DFT results

Within harmonic transition-state theory on RPBE//rev-vdW-DF2, breakdown of CH$_{3}$NH already adsorbed on Al/Sc-terminated Al$_{3}$Sc(111) into CH$_{3}$* and NH* is found to have a log₁₀ of the forward rate constant k$_{f}$ (s⁻¹) at 200 °C of -0.5, a log₁₀ of the forward rate constant k$_{f}$ (s⁻¹) at 300 °C of 2.0, a log₁₀ of the forward rate constant k$_{f}$ (s⁻¹) at 400 °C of 3.7 and a log₁₀(k_−1/s⁻¹), reverse step, per site with θ = 1 for each reacting adsorbate, T = 300 °C of -5.2.
Within harmonic transition-state theory on rev-vdW-DF2, MoO(NH$_{2}$)(OH)*-to-MoO(H$_{2}$O)(NH)* conversion on Mo/N-terminated beta-Mo$_{2}$N(001) (remark: this method missed its lab check on barriers) is found to have a log₁₀ of the forward rate constant k$_{f}$ (s⁻¹) at 200 °C of 1.1, a log₁₀ of the forward rate constant k$_{f}$ (s⁻¹) at 300 °C of 3.3, a log₁₀ of the forward rate constant k$_{f}$ (s⁻¹) at 400 °C of 4.9 and a log10 k$_{r}$ (s⁻¹) for the reverse reaction at 300 °C of 8.5.
the adsorbed-state conversion of Ti(NH)F$_{2}$ into Ti(HF)NF on (100)-oriented TiN with nitrogen/titanium surface termination was studied in harmonic transition-state theory on optB88-vdW//rev-vdW-DF2 (remark: the same calculation in rev-vdW-DF2 missed its lab check on barriers), where its log₁₀ of the forward rate constant k$_{f}$ (s⁻¹) at 200 °C equals -17.5, its log₁₀ of the forward rate constant k$_{f}$ (s⁻¹) at 300 °C equals -12.1, its log₁₀ of the forward rate constant k$_{f}$ (s⁻¹) at 400 °C equals -8.3 and its log10 k$_{r}$ (s⁻¹) for the reverse reaction at 300 °C equals 11.2.
Mo(PF$_{2}$)(PF$_{3}$)* dissociation into Mo(PF$_{2}$)* and PF$_{3}$* on Mo(110) was studied in harmonic transition-state theory on optB88-vdW//rev-vdW-DF2 (remark: the same calculation in rev-vdW-DF2 missed its lab check on barriers; no saddle was found on the path), where its log₁₀ of the forward rate constant k$_{f}$ (s⁻¹) at 200 °C equals 8.8, its log₁₀ of the forward rate constant k$_{f}$ (s⁻¹) at 300 °C equals 9.7, its log₁₀ of the forward rate constant k$_{f}$ (s⁻¹) at 400 °C equals 10.3 and its log₁₀(k_−1/s⁻¹), reverse step, per site with θ = 1 for each reacting adsorbate, T = 300 °C equals 12.6.
SiH(CH$_{3}$)$_{3}$* dissociation into SiH(CH$_{3}$)$_{2}$* and CH$_{3}$* on Ru(0001) was studied in harmonic transition-state theory on r2SCAN+rVV10//rev-vdW-DF2 (remark: the same calculation in rev-vdW-DF2 missed its lab check on barriers; it probably has a faster way to split), where its log₁₀ of the forward rate constant k$_{f}$ (s⁻¹) at 200 °C equals 5.3, its log₁₀ of the forward rate constant k$_{f}$ (s⁻¹) at 300 °C equals 6.1, its log₁₀ of the forward rate constant k$_{f}$ (s⁻¹) at 400 °C equals 6.7, its log₁₀(k_−1/s⁻¹), reverse step, per site with θ = 1 for each reacting adsorbate, T = 300 °C equals -11.8 and its log10 of the reactive sticking coefficient at 300 °C equals -4.4.
the reaction CHCHCHCHC* → CCHCHCHC* + H* on Rh(111) was studied in harmonic transition-state theory on r2SCAN+rVV10//rev-vdW-DF2 (remark: the same calculation in rev-vdW-DF2 missed its lab check on barriers; the slab's lower magnetic state isn't used), where its log₁₀ of the forward rate constant k$_{f}$ (s⁻¹) at 200 °C equals 11.0, its log₁₀ of the forward rate constant k$_{f}$ (s⁻¹) at 300 °C equals 11.5, its log₁₀ of the forward rate constant k$_{f}$ (s⁻¹) at 400 °C equals 11.9 and its log₁₀(k_−1/s⁻¹), reverse step, per site with θ = 1 for each reacting adsorbate, T = 300 °C equals 7.3.
Within harmonic transition-state theory on RPBE//rev-vdW-DF2, loss of one Cl atom from adsorbed MoO$_{2}$Cl to the surface, forming MoO$_{2}$* and Cl*, on Si-terminated Mo$_{5}$Si$_{3}$(110) (remark: the saddle is mainly another motion than the bond's breaking) is found to have a log₁₀ of the forward rate constant k$_{f}$ (s⁻¹) at 200 °C of 7.6, a log₁₀ of the forward rate constant k$_{f}$ (s⁻¹) at 300 °C of 8.6, a log₁₀ of the forward rate constant k$_{f}$ (s⁻¹) at 400 °C of 9.3 and a log₁₀(k_−1/s⁻¹), reverse step, per site with θ = 1 for each reacting adsorbate, T = 300 °C of 4.9.
Within harmonic transition-state theory on RPBE//rev-vdW-DF2, the reaction Hf(NH)Cl4* → HfCl4* + NH* on Hf/N-terminated HfN(100) (remark: the program warned about an electronic state; the barrier may be too low, as DFT didn't follow the whole path) is found to have a log₁₀ of the forward rate constant k$_{f}$ (s⁻¹) at 200 °C of -9.9, a log₁₀ of the forward rate constant k$_{f}$ (s⁻¹) at 300 °C of -6.0, a log₁₀ of the forward rate constant k$_{f}$ (s⁻¹) at 400 °C of -3.2 and a log₁₀(k_−1/s⁻¹), reverse step, per site with θ = 1 for each reacting adsorbate, T = 300 °C of 3.5.
dissociation of adsorbed cyclo[CCCH$_{2}$CHCHCHCHCH] into cyclo[CCCH$_{2}$CHCHCCHCH]* and H* on Al/Ir-terminated IrAl(110) was studied in harmonic transition-state theory on RPBE//rev-vdW-DF2, where its log₁₀ of the forward rate constant k$_{f}$ (s⁻¹) at 200 °C equals -0.4, its log₁₀ of the forward rate constant k$_{f}$ (s⁻¹) at 300 °C equals 2.0, its log₁₀ of the forward rate constant k$_{f}$ (s⁻¹) at 400 °C equals 3.8 and its log₁₀(k_−1/s⁻¹), reverse step, per site with θ = 1 for each reacting adsorbate, T = 300 °C equals 2.7.
the reaction Si2H6* + Cl* → SiH3SiH2* + HCl* on Si-terminated tetragonal WSi2(112) was studied in harmonic transition-state theory on RPBE//rev-vdW-DF2 (remark: a lower path, on which other bonds change too, may exist), where its common logarithm of the rate constant of the forward reaction in s⁻¹ per site, at 200 °C and unit coverages equals -4.7, its common logarithm of the rate constant of the forward reaction in s⁻¹ per site, at 300 °C and unit coverages equals -1.8, its common logarithm of the rate constant of the forward reaction in s⁻¹ per site, at 400 °C and unit coverages equals 0.3 and its log₁₀(k_−1/s⁻¹), reverse step, per site with θ = 1 for each reacting adsorbate, T = 300 °C equals 2.7.
*CH$_{3}$CH$_{2}$CH$_{2}$N(CH$_{3}$)CH$_{3}$ → *CH$_{3}$CHCH$_{2}$N(CH$_{3}$)CH$_{3}$ + *H on theta-CuAl$_{2}$(001) (Al-terminated) was studied in harmonic transition-state theory on optB88-vdW//rev-vdW-DF2 (remark: the same calculation in rev-vdW-DF2 missed its lab check on barriers), where its log₁₀ of the forward rate constant k$_{f}$ (s⁻¹) at 200 °C equals -0.2, its log₁₀ of the forward rate constant k$_{f}$ (s⁻¹) at 300 °C equals 2.0, its log₁₀ of the forward rate constant k$_{f}$ (s⁻¹) at 400 °C equals 3.5, its log₁₀(k_−1/s⁻¹), reverse step, per site with θ = 1 for each reacting adsorbate, T = 300 °C equals 0.7 and its log10 of the reactive sticking coefficient at 300 °C equals -6.5.
Within harmonic transition-state theory on RPBE//rev-vdW-DF2, the dissociation of adsorbed Al(C$_{2}$H$_{5}$)F into adsorbed AlF and C$_{2}$H$_{5}$ on the Al-terminated Al$_{3}$Ti(110) surface is found to have a log₁₀ of the forward rate constant k$_{f}$ (s⁻¹) at 200 °C of 7.4, a log₁₀ of the forward rate constant k$_{f}$ (s⁻¹) at 300 °C of 8.3, a log₁₀ of the forward rate constant k$_{f}$ (s⁻¹) at 400 °C of 9.0 and a log₁₀(k_−1/s⁻¹), reverse step, per site with θ = 1 for each reacting adsorbate, T = 300 °C of 11.9.